Calculated properties

compound & symmetry & functional & result \\
\hline
GaAlAsSb & P3m1, No. 156 & r2SCAN & atomic volume 25.8 Å3/atom \\
PtNi3Al4 & P4/mmm & r2SCAN & a-axis lattice constant 2.881 Å; c-axis length 11.94 Å; crystallographic density D_x 8.026 g/cm3; average distance from each atom to its closest neighbor 2.506 Å; minimum first-shell coordination distance d_min of Pt 2.653 Å; distance from Pt to its farthest first-shell neighbor 3.121 Å \\